Calculated properties

Calculations on rutile-type palladium difluoride with r2SCAN yield an in-plane (ab) electron effective mass of 1.8 m0 and an electron effective mass along c of 2.0 m0. With r²SCAN+U, we obtain for Fe3Cr2VP6O24 (space group P1) a me* (10° from [011]) of 4.1 m0, a me* (7° from [01−1]) of 9.7 m0 and an electron effective mass m* along a direction tilted 10° from the reciprocal axis a* of 14 m0. With r²SCAN+U, we obtain for SnFe3Li2O8 (space group Cc) an effective mass of electrons along the crystallographic b axis of 1.8 m0, an electron effective mass m* along a direction tilted 4° from the reciprocal axis a* of 3.9 m0 and an electron effective mass along a direction 4° from [001] of 33 m0. With r2SCAN, we obtain for SrK2P2O7 (space group P2_1/c) a me* (11° from [10−1]) of 0.51 m0, an effective mass of electrons along the crystallographic b axis of 0.52 m0 and a me* (16° from [101]) of 0.54 m0.